Simulation summary

According to r2SCAN+rVV10, a substrate-free ZrO2 film 5 cation layers thick, cut parallel to the (-111) plane of the monoclinic P21/c crystal (2 O replaced by NH on each surface per 44 Å² cell) (remark: not checked against measurements) has a surface stress fxx (x along the 6.76 Å cell edge, tensile > 0) of 2.71 N/m, a tension-positive surface stress at right angles to the cell's 6.76 Å side of 2.64 N/m and an abs. shear surface stress (along the 6.76 Å cell axis) of 0.11 N/m.